Within DFT (PBEsol), T1-phase NaNbO3 (-4.5% biaxial strain in the (001) plane, other dimensions held) is found to have a me* of 0.44 m₀.
rock-salt ScN (#225) was studied in r2SCAN meta-GGA, where its E_f equals -2.20 eV per atom. When ScN (Fm-3m) is measured, the formation enthalpy is -284.5 kJ/mol, or -1.474 eV/atom (single crystal, 298 K).
tetragonal NaAuCl2 (#123) was studied in PET-OMat-S (machine-learned potential), where its E_f equals -0.96 eV per atom.
Within r2SCAN meta-GGA, monoclinic NaHfAl4 (#6) is found to have an electronic DOS in a window of about ±0.2 eV centered on the Fermi energy of 0.453 states/eV per atom.